Computed values

formula, space group, theory, result
Na2BaOsO5, Immm, r2SCAN, nearest neighbours (Os–O) 1.90 Å; nearest neighbours (Na–O) 2.34 Å; nearest neighbours (Ba–O) 2.82 Å
InPo, P63/mmc, r2SCAN+rVV10, nearest neighbours (In–In) 2.78 Å; nearest neighbours (In–Po) 2.93 Å
AgBiCuO4, Imma, r2SCAN+U, nearest neighbours (Cu–O) 1.99 Å; nearest neighbours (Bi–O) 2.15 Å; nearest neighbours (Ag–O) 2.25 Å
TiRhCuZn, F-43m, r2SCAN, nearest neighbours (Rh–Zn) 2.61 Å; nearest neighbours (Ti–Cu) 2.61 Å
AmFrTe2, R-3m, r2SCAN+rVV10, nearest neighbours (Am–Te) 3.16 Å; nearest neighbours (Fr–Te) 3.88 Å
AuEr2, Pnma, r2SCAN, nearest neighbours (Er–Au) 2.84 Å
Hf3TiTe8, R-3m, r2SCAN+rVV10, nearest neighbours (Ti–Te) 2.81 Å; nearest neighbours (Hf–Te) 2.87 Å
Cs2LuO4Tm, P-3m1, r2SCAN, nearest neighbours (Lu–O) 2.28 Å; nearest neighbours (Tm–O) 2.28 Å; nearest neighbours (Cs–O) 3.05 Å